Simulation summary

compound & space group & method & enthalpy of formation [eV atom⁻¹] \\
\hline
Cs$_{2}$TeSe$_{4}$ & Cmcm & DFT (r2SCAN) & -0.77 \\
RbCdSb & P$\bar{6}$m2 & r2SCAN+rVV10 & -0.48 \\